First-principles data

At the DFT (PBEsol) level, AgZnPS₄ (I4̄, tetragonal) (remark: without LO-TO splitting) shows a highest-frequency Γ mode without LO–TO splitting of 526 cm-1.
According to PET-OMAD-S (machine-learned potential), YPt4Ge (Pmma) (remark: without LO-TO splitting) has a highest-frequency Γ mode without LO–TO splitting of 242 cm-1.
At the PET-OMat-S+D3(BJ) (machine-learned potential) level, TiSn₃S₃Se₅ (Pm, monoclinic) (remark: without LO-TO splitting) shows a highest-frequency Γ mode without LO–TO splitting of 319 cm-1.
At the DFT (PBEsol) level, scandium zinc aluminum germanide (Sc₃ZnAl₃Ge₂) (P6̄2m, hexagonal) (remark: without LO-TO splitting) shows a highest-frequency Γ mode without LO–TO splitting of 317 cm-1.
At the PET-OMat-S (machine-learned potential) level, manganese aluminum silicide (MnAlSi) (Pnma, orthorhombic) (remark: without LO-TO splitting) shows a highest-frequency Γ mode without LO–TO splitting of 503 cm-1.
At the PET-OMat-S (machine-learned potential) level, BaFe2H6 (P6/mmm) (remark: without LO-TO splitting) shows a highest-frequency Γ mode without LO–TO splitting of 1298 cm-1.
At the PET-MAD-S 1.6 (machine-learned potential) level, the W-Rh-Zn compound W₄Rh₅Zn (P4/mmm, tetragonal) (remark: without LO-TO splitting) shows a highest-frequency Γ mode without LO–TO splitting of 236 cm-1.
At the DFT (PBEsol) level, lanthanum ruthenium aluminum oxide (La₂RuAlO₆) (R3̄, rhombohedral) (remark: without LO-TO splitting) shows a highest-frequency Γ mode without LO–TO splitting of 737 cm-1.
At the DFT (PBEsol) level, NbVMo2B4 (Amm2) (remark: without LO-TO splitting) shows a highest-frequency Γ mode without LO–TO splitting of 789 cm-1.
At the DFT (PBEsol) level, the Ni-Zn compound NiZn₁₃ (C2/m, monoclinic) (remark: without LO-TO splitting) shows a highest-frequency Γ mode without LO–TO splitting of 251 cm-1.
At the DFT (PBEsol) level, strontium gold silver germanide (SrAu₂AgGe) (Imm2, orthorhombic) (remark: without LO-TO splitting) shows a highest-frequency Γ mode without LO–TO splitting of 206 cm-1.
According to DFT (PBEsol), Al₅P₃As₂ (C2, monoclinic) (remark: without LO-TO splitting) has a highest-frequency Γ mode without LO–TO splitting of 427 cm-1.
At the DFT (PBEsol) level, indium nickel antimonide (InNiSb) (F4̄3m, cubic) (remark: without LO-TO splitting) shows a highest-frequency Γ mode without LO–TO splitting of 163 cm-1.
According to PET-MAD-S 1.6 (machine-learned potential), yttrium palladium germanide (Y₂PdGe) (P2₁/m, monoclinic) (remark: without LO-TO splitting) has a highest-frequency Γ mode without LO–TO splitting of 181 cm-1.
According to MACE-MPA-0+D3(BJ) (machine-learned potential), cesium vanadium selenide (CsVSe₃) (C222₁, orthorhombic) (remark: without LO-TO splitting) has a highest-frequency Γ mode without LO–TO splitting of 300 cm-1.
According to DFT (PBEsol), the Fe-Co-Pt-Ni compound Fe₅Co₃PtNi (P4mm, tetragonal) (remark: without LO-TO splitting) has a highest-frequency Γ mode without LO–TO splitting of 279 cm-1.